[LDA] 1T-NbS2 (P-3m1), magnesium incorporated on the niobium sublattice, 25% Mg doping: density of states within about 0.4 eV of the Fermi energy = 0.312 states/eV per atom
[PBEsol] Ruddlesden–Popper V2Sr3O7 (I4/mmm), arsenic incorporated on the oxygen sublattice (site 2 of 3), 1/28 substitution: density of states within about 0.4 eV of the Fermi energy = 0.322 states/eV per atom, spin polarisation in the vicinity of the Fermi level = 10.86 %, total spin magnetic moment of the cell = 1.635 Bohr magnetons, max. atomic spin moment m_s = 0.530 Bohr magnetons